{"compound": "amorphous phase of Ru65P35", "system": "rapidly cooled from the liquid state", "method": "DFT (PBEsol)", "remark": "a learned potential made the glass", "representative P-to-nearest-P distance [Å]": 3.00, "typical interatomic distance from phosphorus to the closest ruthenium [Å]": 2.27, "representative Ru-to-nearest-Ru distance [Å]": 2.66}